Simulation summary

Formula & Space group & System & Method & Remark & Result \\
\hline
Cu2 Sn7 Sr3 & P2/m & neutral vacancy on the strontium sublattice (next to 4 Cu and 10 Sn), 24-atom supercell & HSE & - & DOS within ~0.4 eV of EF 0.370 states/eV per atom \\
Ba2 O4 Sc1 & I4/mmm & - & GGA-PBEsol & without LO-TO splitting & top zone-centre optical mode 520 cm-1 \\
Hf2 S3 Se5 Sn2 & P3m1 & - & DD-PBE0 & - & calculated width of the largest electronic gap close to EF 1.083 eV; calculated energy of the lowest unoccupied state relative to the highest occupied state 1.083 eV \\
TaWV2S8 & P3m1 & neutral W-on-V antisite (site 2 of 2), 36-atom cell & HSE06+D3(BJ) & - & net spin magnetic moment per cell 5.387 Bohr magnetons; maximum atom-resolved spin moment 1.168 Bohr magnetons \\
Hf1 Mn1 O4 & P2/c & neutral vacancy on the oxygen sublattice (next to 1 Hf and 2 Mn), vs. pure elements, 24 atoms/cell & HSE & not the ground state; doubtful: it includes the strain energy of another functional's geometry & energy of formation 2.2 eV \\
H2 S2 Se1 Th2 & R-3m & - & TASK & - & electron effective mass m* 0.92 mₑ \\
Ge3N4 (germanium nitride) & - & (0001)-oriented film, approx. thickness 8 Å, P instead of the outermost N & HSEsol & - & calculated smallest direct gap 2.132 eV \\
Bi2 Cd1 K2 Rb2 & R-3m & thallium at the cadmium position, on 1 of 4 sublattice sites & r²SCAN & - & substitution energy 1.0 eV \\
(110) Fe5 Pd1 Pt4 surface & P4/mmm & 5.7 Å slab & PET-OMat-S (machine-learned potential) & - & specific surface energy 2.1 J m⁻² \\
P1 Pd3 Sr1 & C2/m & neutral palladium on the strontium site, 30-atom supercell & EV93 & - & DOS within ~0.4 eV of EF 0.509 states/eV per atom \\
BaMnRuP2 & I-4m2 & (100) surface, 7.8 Å film & GGA-PBEsol & - & specific surface energy 1.5 J m⁻² \\
Mg6 S1 Se5 & P31m & - & PBEsol+D3(BJ) & - & formation energy -1.3 eV/atom \\
WAg & Cmme & (010) surface, 8.9 Å film & SevenNet-0 (machine-learned potential) & - & specific surface energy 2.1 J m⁻² \\
B1 Cu1 Pd3 Sr1 & P6/mmm & neutral vacancy on the boron sublattice, 36-atom supercell & HSE12s & - & DOS within ~0.4 eV of EF 0.227 states/eV per atom \\
(110) Bi2 Br2 Mg1 Mn1 S4 surface & C2/m & 11.1 Å slab & PBEsol+U & not the ground state & net magnetization 0.5 Bohr magnetons per atom \\
Ba2 Ca1 Sr1 & Cm & zirconium at the calcium position, on 1 of 9 sublattice sites & r²SCAN & doubtful: a missing or small moment may come from starting with too little spin, or none & DOS within ~0.4 eV of EF 1.434 states/eV per atom \\
ReI3 (rhenium triiodide) & P21/m & chlorine at the iodine position (site 3 of 6), on 1 of 18 sublattice sites & LDA & doubtful: it includes the strain energy of another functional's geometry & substitution energy -0.6 eV \\
H2 S1 Se1 Y2 & P-3m1 & - & PET-OMAD-S (machine-learned potential) & - & C44 75.65 GPa; Hill-averaged Poisson ratio 0.145; longitudinal sound velocity vl (polycrystalline) 6.095 km/s; transverse acoustic velocity vT in polycrystalline form 3.928 km/s; ΘD (elastic) 516.7 K \\
Cd2 Mg1 Se4 Zn1 & P3m1 & - & GGA-PBEsol & - & atomic volume 26 Å³ per atom \\
Zr2Si & I4/mcm & Re substituting for Si, 12.5% Re & HSEsol & - & DOS within ~0.4 eV of EF 0.560 states/eV per atom \\
C2 Hf4 In1 Zn1 & P-6m2 & neutral hafnium on the zinc site, vs. pure elements, 32 atoms/cell & SevenNet-l3i5 (machine-learned potential) & - & energy of formation 0.9 eV \\
Hg2CuTi-type Mn2CoGa & - & molybdenum at the manganese position (next to 4 Co and 4 Mn), on 1 of 16 sublattice sites & GGA-PBEsol & doubtful & substitution energy 0.4 eV \\
CaIrO4 & P21/c & (010) surface, 5.1 Å film & r²SCAN & - & specific surface energy 0.9 J m⁻² \\
(10-10) Ba5 Ca1 surface & P-62m & 12.8 Å slab & HSE12s & doubtful: the cells may differ in a second way, such as a distortion that only some of them made, so their differences needn't come from the stated change & WF 2.3 eV \\